{"compound": "BaSrRuPbO6", "space_group": "I-4", "method": "PBEsol", "magnetic moment per atom [μ_B/atom]": 0.24}
{"compound": "Ni₂CuAg", "space_group": "Amm2", "method": "PBE", "magnetic moment per atom [μ_B/atom]": 0.10}
{"compound": "AlVAs₂I₂", "space_group": "Amm2", "system": "+3% strain along the [100] axis, no transverse cell relaxation", "method": "PBE+D3(BJ)", "magnetic moment per atom [μ_B/atom]": 0.00}
{"compound": "CoNiCu", "space_group": "Imm2", "system": "+2.4% shear strain between [010] and [100]", "method": "PBEsol", "magnetic moment per atom [μ_B/atom]": 0.75}
{"compound": "Ag₃CuCo₂Sn₂", "space_group": "P4̄m2", "method": "LDA", "magnetic moment per atom [μ_B/atom]": 0.02}
{"compound": "Ca4Fe6WO16", "space_group": "Fmm2", "method": "r2SCAN", "magnetic moment per atom [μ_B/atom]": 0.00}
{"compound": "TiVO₄", "space_group": "I4̄m2", "method": "revTPSS", "magnetic moment per atom [μ_B/atom]": 0.17}
{"compound": "Ti₃Co₃B", "space_group": "Fd3̄m", "method": "PBE", "magnetic moment per atom [μ_B/atom]": 0.25}
{"compound": "MnPdCoNi₅", "space_group": "Pmm2", "method": "LAK", "magnetic moment per atom [μ_B/atom]": 1.21}
{"compound": "Ca₂TiMnO₆", "space_group": "P4/mmm", "method": "RPBE", "remark": "not the ground state", "magnetic moment per atom [μ_B/atom]": 0.30}
{"compound": "IrCo₂", "space_group": "P3̄m1", "system": "+2.4% strain applied along the [0001] axis", "method": "PBE", "remark": "not the ground state", "magnetic moment per atom [μ_B/atom]": 1.17}
{"compound": "MnB₂O₄", "space_group": "C2/c", "method": "PBE+U", "magnetic moment per atom [μ_B/atom]": 0.00}